- (0 1 0) Hf₃P surface [#63]: r²SCAN γ_surf 2.04 J/m2
- Ag(111) grown on La₂Si₂O₇(001): r2SCAN+rVV10 (remark: this method failed a lab check: work of separation) work of separation 0.660 J/m2
- RuO₂ on top of Ge(001): r²SCAN areal energy density of the interface -1.10 J/m2
- Fm-3m Al(111) on P4/nmm LaOBr(001), fit 2: r2SCAN+rVV10 with HSE06 band edges (remark: this method failed a lab check: a barrier's change between two metals on one substrate) ΦBn 1.37 eV, ΦBp 3.65 eV
- Al(100) grown on InGaAs₂(112) [zincblende (110)]: r2SCAN+rVV10 (remark: this method failed a lab check: work of separation) work of separation 1.02 J/m2
- ZrN(100)/DyNiSb(100) interface: r2SCAN+rVV10 with HSE06 band edges (remark: this method failed a lab check: a barrier's change between two metals on one substrate; 4f levels left out) ΦBn -0.0112 eV, ΦBp 0.443 eV
- TaSi₂ on top of CdSe(000-1): r2SCAN with HSE06 band edges (remark: this method failed a lab check: a barrier's change between two contacts on one III–V crystal; this method failed a lab check: a barrier's change between two nitrides or other such compounds on Si or Ge) ΦBn -0.113 eV, ΦBp 1.53 eV
- Ta₃C₂ [#70]: r²SCAN shear elastic modulus 133 GPa, modulus of elasticity 343 GPa
- Be₃ZnGe₄As₈ [#81]: r²SCAN V/N 20.5 Å3/atom
- BaAcFe₂O₅ [#123]: r²SCAN theoretical band gap 0.60 eV
- theta-tantalum nitride: r²SCAN energy released upon reaction with solid Ni 0.00 eV per Ni atom, relative mass increase Δm/m0 for the first Ni uptake step 0.0 %
- Cu(111) grown on Ta(110): r2SCAN+rVV10 work of separation 4.13 J/m2, minimum atom–atom distance between film and substrate 2.50 Å, Φ(Cu) − Φ(Ta) -0.0640 eV
- Ni(111) grown on rhombohedral Ga₂O₃(0001): r2SCAN+rVV10 minimum atom–atom distance between film and substrate 2.46 Å, interface dipole potential step ΔV -0.0444 eV
- calcium nitride hydride [#227]: r²SCAN volumetric mass density 2.48 g/cm³, formation energy ΔEcp relative to the most competing phases -44 meV/atom, cohesive energy 3.77 eV atom⁻¹
- Cr(110) on Ti-ended Ti2AlN(0001) (211 MAX structure): r2SCAN+rVV10 work of separation 4.69 J/m2, work of adhesion (capped at twice the metal surface energy) 4.69 J/m2, Young's contact angle 60.2 degrees, equilibrium interface separation deq 2.37 Å
- YF₃(010) grown on BaSe(100): r2SCAN+rVV10 work of separation 0.405 J/m2, minimum atom–atom distance between film and substrate 2.69 Å, interface dipole potential step ΔV 0.470 eV
- P6/mmm TiB2(10-12) on I-43m Ca4Al6O13(100): r2SCAN+rVV10 with HSE06 band edges (remark: this method failed a lab check: a barrier's change between two metals on one substrate) ΦBn 0.456 eV, ΦBp 5.14 eV
- NiAs(10-10) grown on HfN(100): r2SCAN+rVV10 work of separation 1.93 J/m2, minimum atom–atom distance between film and substrate 2.63 Å, Φ(NiAs) − Φ(HfN) 2.86 eV
- LiNbO₃(11-20) grown on tetragonal GeO₂(100): r2SCAN+rVV10 work of separation 2.38 J/m2, minimum atom–atom distance between film and substrate 1.86 Å, interface dipole potential step ΔV -2.19 eV
- Fm-3m Rb2PtCl6(110) on F-43m SiGe(110): r2SCAN+rVV10 work of separation 0.674 J/m2, minimum atom–atom distance between film and substrate 2.12 Å, interface dipole potential step ΔV 1.02 eV
- Fe(110)–SnO2-ended BaSnO₃(001) interface: r2SCAN+rVV10 (remark: this method failed a lab check: a work of adhesion's change between two substrates) work of separation 2.26 J/m2, work of adhesion (capped at twice the metal surface energy) 2.26 J/m2, Young's contact angle 102 degrees
- V₂B₃(010) grown on MgO(100): r2SCAN+rVV10 minimum atom–atom distance between film and substrate 2.10 Å, interface dipole potential step ΔV 2.69 eV
- YScO₃(001) grown on Co₃O₄(110): r2SCAN+rVV10 work of separation 2.72 J/m2, minimum atom–atom distance between film and substrate 1.83 Å, interface dipole potential step ΔV -1.31 eV
- Au on top of BP(110): r²SCAN areal energy density of the interface 1.49 J/m2
- V₃Ge(100) grown on VN(100): r2SCAN+rVV10 work of separation 3.08 J/m2, minimum atom–atom distance between film and substrate 1.88 Å, Φ(V₃Ge) − Φ(VN) -0.0959 eV
- CaF₂(110) grown on cubic CdSe(110): r2SCAN+rVV10 work of separation 0.307 J/m2, minimum atom–atom distance between film and substrate 2.26 Å, interface dipole potential step ΔV -1.06 eV
- KI(100) on an AgYTe₂(100) substrate, fit 2: r2SCAN+rVV10 with HSE06 band edges hole barrier from KI into AgYTe₂ -0.168 eV, electron barrier from AgYTe₂ into KI 3.11 eV
- RbF(100) grown on Cu₃VSe₄(100): r2SCAN+rVV10 minimum atom–atom distance between film and substrate 1.88 Å
- cubic CuI(110) grown on RbNdSe₂(10-14): r2SCAN+rVV10 work of separation 0.492 J/m2, minimum atom–atom distance between film and substrate 2.27 Å, interface dipole potential step ΔV 1.57 eV
- Fm-3m Ag(111) on R-3m Sr3V2O8(0001): r2SCAN+rVV10 minimum atom–atom distance between film and substrate 2.65 Å, interface dipole potential step ΔV 2.06 eV
- PbF₂(111) on a PbS(111) substrate: r2SCAN+rVV10 with HSE06 band edges hole barrier from PbF₂ into PbS -3.46 eV, electron barrier from PbS into PbF₂ 1.52 eV
- ThRh₃(100) grown on Cu(100): r2SCAN+rVV10 work of separation 4.01 J/m2, minimum atom–atom distance between film and substrate 2.51 Å, Φ(ThRh₃) − Φ(Cu) 0.172 eV